| Compound | Space group | Theory | Smallest vertical gap relative to the band gap E_g, both from DD-r2SCANH [eV] |
|---|---|---|---|
| Pb2CdO2I2 | C2/m | DD-r2SCANH with spin-orbit coupling | 0.17 |
| RbLiF2 | C2/c, no. 15 | DD-r2SCANH with spin-orbit coupling | 0.00 |
| B4O5S | P2_1/m, no. 11 | DD-r2SCANH | 0.10 |
| Rb4CuCl5 | C2/m | DD-r2SCANH with spin-orbit coupling | 0.06 |
| CsLiF2 | C2/c, no. 15 | DD-r2SCANH with spin-orbit coupling | 0.01 |
| rocksalt RbCl | Fm-3m, no. 225 | DD-r2SCANH with spin-orbit coupling | 0.00 |
| KVTeO5 | P-1, no. 2 | DD-r2SCANH with spin-orbit coupling | 0.04 |
| Li4OI2 | I4/mmm | DD-r2SCANH with spin-orbit coupling | 0.27 |
| Hf2N2ICl | P2_1/m, no. 11 | DD-r2SCANH with spin-orbit coupling | 0.96 |
| Na4Sn2Si3O12 | R-3c, no. 167 | DD-r2SCANH with spin-orbit coupling | 0.00 |
| β-Li3TaO4 | C2/c | DD-r2SCANH with spin-orbit coupling | 0.08 |
| CuAlSiTe4 | I-4, no. 82 | DD-r2SCANH with spin-orbit coupling | 0.21 |